Computed values

[GAM] Na₂PtSe₂ (#36): average high-frequency dielectric constant = 7.155, polarization-averaged long-wavelength refractive index = 2.675